formula	method	remark	electronic energy of reaction [eV]	reaction free energy at 200 °C with each gas at 1 bar [eV]	reaction free energy at 300 °C with each gas at 1 bar [eV]	reaction free energy at 400 °C with each gas at 1 bar [eV]
reaction Ta(N(CH3)2)5(g) + 3/2 [Al(N(CH3)2)3]2(g) → Al3Ta(s) + 9/2 HN(CH3)2(g) + 19/2 CH3NCH2(g) + 5/2 H2(g)	rev-vdW-DF2	this method missed its lab check, putting depositions too far uphill	16.18	3.93	1.67	-0.58